Within r2SCAN+rVV10, Ba2AgAs3 [Fmmm, #69] is found to have a resistivity times mean free path along worst axis of 123 ×10⁻¹⁶ Ω m². Within DFT-r2SCAN, Pd3Cu2Zn [P4/mmm] is found to have a resistivity times mean free path along worst axis of 14.1 ×10⁻¹⁶ Ω m². Within DFT-r2SCAN, Sr3Mg2Au3In [Amm2] is found to have a resistivity times mean free path along worst axis of 30.3 ×10⁻¹⁶ Ω m². Sb16Se3 [R-3m, #166] was studied in r2SCAN+rVV10, where its resistivity times mean free path along worst axis equals 170 ×10⁻¹⁶ Ω m².